| Crystal | Symmetry | System | Functional | Result | experiment |
|---|---|---|---|---|---|
| Cu | Fm-3m | - | PBEsol | c44 91.71 GPa; Poisson's ratio (Voigt–Reuss–Hill average) 0.341; isotropic aggregate VP 5.111 km/s; speed of sound (shear waves, polycrystal) 2.511 km/s; Debye temperature ΘD from the average sound velocity 373.4 K | C44 = 75.7 GPa (fcc), Poisson's ratio = 0.355 (polycrystal, 99.9% pure), longitudinal speed of sound = 5.01 km/s (298 K), transverse speed of sound = 2270 m/s, or 2.27 km/s (298 K, rolled), Debye temperature = 340 K (approximate) |
| ordered Rb0.5Li1.5S | C2/m | +0.75% biaxial strain in the (100) plane | PET-MAD-S 1.6 (machine-learned potential) | energy difference ΔE with respect to the unstrained lattice 0.327 meV atom⁻¹; average of the two in-plane principal stresses (tension taken as positive) 0.349 GPa | - |